First-principles data

crystal  system  method  remark  result
short-circuited IrAl/PbZr0.5Ti0.5O3/IrAl (001) heterostructure with Ir-terminated IrAl and with PbZr0.5Ti0.5O3 in the tetragonal P4mm phase  16 cation planes thick, ending in (Zr,Ti)O2 below and PbO above, ordered alloy, CsCl-type IrAl strained to fit the film, abrupt single-domain model, polarized toward the top interface  PBEsol on r²SCAN+rVV10 geometries  the same calculation in HSE06 missed its lab check; the electrode is strained by up to 5.7%; sensitive to the k-mesh  electron barrier (interface that the polarization points away from) 1.03 eV; electron barrier (interface that the polarization points toward) 0.96 eV; hole barrier (interface that the polarization points away from) 1.37 eV; hole barrier (interface that the polarization points toward) 1.44 eV
a shorted capacitor of polar (Pca21) ZrO2 (111) between Ru(0001) electrodes  6 cation planes thick, hcp Ru strained to fit the film, abrupt single-domain model, polarization counted from cubic fluorite, with 1/2 O removed and 1/2 N added for each outermost cation at its top interface, polarized toward the top interface  r²SCAN+rVV10  the same calculation in HSE06 missed its lab check  electron barrier (interface that the polarization points away from) 1.58 eV; electron barrier (interface that the polarization points toward) 1.44 eV; hole barrier (interface that the polarization points away from) 2.80 eV; hole barrier (interface that the polarization points toward) 2.94 eV
a shorted capacitor of polar (Pca21) Hf0.5Zr0.5O2 (001) between Ta-ended TaN(111) electrodes  8 cation planes thick, ordered alloy, rock-salt TaN strained to fit the film, abrupt single-domain model, polarization counted from cubic fluorite, with 1/2 O removed for each outermost cation at its top interface, polarized away from the top interface  TASK on r²SCAN+rVV10 geometries  the same calculation in HSE06 missed its lab check; an electrode reconstructed  electron barrier (interface that the polarization points away from) 1.57 eV; electron barrier (interface that the polarization points toward) 2.19 eV; hole barrier (interface that the polarization points away from) 3.78 eV; hole barrier (interface that the polarization points toward) 3.17 eV
a shorted capacitor of tetragonal (P4mm) BaTiO3 (001) between Pt(001) electrodes  17 cation planes thick, ending in TiO2, fcc Pt strained to fit the film, abrupt single-domain model, with Al in place of all the outermost cations at its top interface, polarized toward the top interface  PBEsol on r²SCAN+rVV10 geometries  the same calculation in HSE06 missed its lab check; carriers spilled into the film in r2SCAN+rVV10, so barriers and fields reflect a pinned band edge, not the interface  electron barrier (interface that the polarization points away from) 0.24 eV; electron barrier (interface that the polarization points toward) -0.25 eV; hole barrier (interface that the polarization points away from) 1.57 eV; hole barrier (interface that the polarization points toward) 2.06 eV
wurtzite-phase AlN(0001) layer between two platinum (111) contacts held at the same potential  8 cation planes thick, fcc Pt strained to fit the film, single domain, with 1/3 F added for each outermost cation at its top interface, polarized away from the top interface  HSE06 band edges on the r²SCAN+rVV10 line-up  this method missed its lab check; an interface reacted  electron barrier (interface that the polarization points away from) 3.15 eV; electron barrier (interface that the polarization points toward) 3.62 eV; hole barrier (interface that the polarization points away from) 2.54 eV; hole barrier (interface that the polarization points toward) 2.06 eV
zero-bias junction of FE HfO2(001) (Pca2_1) with N-terminated TaN(111) on both sides  8 cation planes thick, rock-salt TaN strained to fit the film, abrupt single-domain model, polarization counted from cubic fluorite  r²SCAN+rVV10  the same calculation in HSE06 missed its lab check; an electrode reconstructed  electron barrier (interface that the polarization points away from) 1.55 eV; electron barrier (interface that the polarization points toward) 3.57 eV; hole barrier (interface that the polarization points toward) 1.50 eV
ZrN/Hf0.5Zr0.5O2/ZrN capacitor (polar Pca2_1 (001) film, (110) electrodes, short-circuited)  8 cation planes thick, ordered alloy, rock-salt ZrN strained to fit the film, abrupt single-domain model, polarization counted from cubic fluorite  HSE06 band edges on the r²SCAN+rVV10 line-up  this method missed its lab check; the electrode is strained by up to 6.4%; an electrode reconstructed  electron barrier (interface that the polarization points away from) 1.45 eV; electron barrier (interface that the polarization points toward) 1.20 eV; hole barrier (interface that the polarization points away from) 4.31 eV; hole barrier (interface that the polarization points toward) 4.56 eV
Pca2_1 Hf0.5Zr0.5O2(111) ferroelectric capacitor with Pt(111) electrodes under short-circuit boundary conditions  6 cation planes thick, ordered alloy, fcc Pt strained to fit the film, abrupt single-domain model, polarization counted from cubic fluorite, with 1/2 N added for each outermost cation at its top interface, polarized toward the top interface  TASK on r²SCAN+rVV10 geometries  the same calculation in HSE06 missed its lab check; an electrode reconstructed  electron barrier (interface that the polarization points away from) 2.86 eV; electron barrier (interface that the polarization points toward) 2.52 eV; hole barrier (interface that the polarization points away from) 2.49 eV; hole barrier (interface that the polarization points toward) 2.83 eV
a shorted capacitor of tetragonal (P4mm) BaTiO3 (001) on SrO-ended SrRuO3(001) and under Pt(001)  17 cation planes thick, ending in TiO2, cubic perovskite SrRuO3 and fcc Pt strained to fit the film, abrupt single-domain model, polarized away from the top interface, reached by spontaneous reversal from the opposite polarity  TASK on r²SCAN+rVV10 geometries  the same calculation in HSE06 missed its lab check; sensitive to spin; a band edge is near the Fermi level in r2SCAN+rVV10, so carriers may spill into the film  electron barrier (interface that the polarization points away from) 0.54 eV; electron barrier (interface that the polarization points toward) 0.32 eV; hole barrier (interface that the polarization points away from) 2.08 eV; hole barrier (interface that the polarization points toward) 2.30 eV
zero-bias junction of FE ZrO2(001) (Pca2_1) with Ti-terminated TiN(111) on both sides  8 cation planes thick, rock-salt TiN strained to fit the film, abrupt single-domain model, polarization counted from cubic fluorite, with 1/2 N added for each outermost cation at its top interface, polarized toward the top interface  LDA on r²SCAN+rVV10 geometries  the same calculation in HSE06 missed its lab check  electron barrier (interface that the polarization points away from) 0.76 eV; electron barrier (interface that the polarization points toward) 0.40 eV; hole barrier (interface that the polarization points away from) 3.05 eV; hole barrier (interface that the polarization points toward) 3.41 eV
Pca2_1 Hf0.5Zr0.5O2(111) ferroelectric capacitor with Rh(111) electrodes under short-circuit boundary conditions  6 cation planes thick, ordered alloy, fcc Rh strained to fit the film, abrupt single-domain model, polarization counted from cubic fluorite, with 1/2 O removed for each outermost cation at its top interface, polarized away from the top interface  RPBE on r²SCAN+rVV10 geometries  the same calculation in HSE06 missed its lab check  electron barrier (interface that the polarization points away from) 1.60 eV; electron barrier (interface that the polarization points toward) 1.92 eV; hole barrier (interface that the polarization points away from) 2.52 eV; hole barrier (interface that the polarization points toward) 2.20 eV
wurtzite Al0.67Sc0.33N(0001) sandwiched between short-circuited Ru(0001) electrodes  8 cation planes thick, ordered alloy with zigzag chains of the rarer cation, hcp Ru strained to fit the film, abrupt single-domain model, with 1/3 N removed for each outermost cation at its top interface, polarized toward the top interface  TASK on r²SCAN+rVV10 geometries  the same calculation in HSE06 missed its lab check  electron barrier (interface that the polarization points away from) 1.77 eV; electron barrier (interface that the polarization points toward) 1.14 eV; hole barrier (interface that the polarization points away from) 2.08 eV; hole barrier (interface that the polarization points toward) 2.70 eV